We ran PBEsol on r²SCAN+rVV10 geometries on a free-standing (112) film of 8 cation layers cut from tetragonal (P42/nmc) Hf0.5Zr0.5O2 (indexed on a 3.6 × 3.6 × 5.2 Å cell, Hf and Zr in alternate planes, 1×2 cell, bare) (remark: not checked against measurements) and found that its energy of the parent bulk crystal relative to the bulk monoclinic (P21/c) phase is 106.6 meV per cation.
We ran one-shot HSE06 on r²SCAN+rVV10 orbitals and geometries on a free-standing (001) film of 6 cation layers cut from polar orthorhombic (Pca21) ZrO2 (polar axis c, with 1 × (3 O replaced by 2 N) on each face per 27 Å² cell, faces named by its polarization as cut) (remark: not checked against measurements) and found that its energy of the parent bulk crystal relative to the bulk monoclinic (P21/c) phase is 62.4 meV per cation.
We ran one-shot HSE06 on r²SCAN+rVV10 orbitals and geometries on an isolated slab with 5 metal-atom layers built from bulk Fm-3m HfO2 in the (111) orientation (in-plane lattice relaxed, with areas as cut, bare, held to its symmetry) (remark: not checked against measurements) and found that its energy of the parent bulk crystal relative to the bulk monoclinic (P21/c) phase is 238.1 meV per cation.